DFT results

Formula	Symmetry	Method	Bulk modulus [GPa]
AgCrO4	Cmcm	r2SCAN+U	59
PtCu	P-6m2	DFT (r2SCAN)	217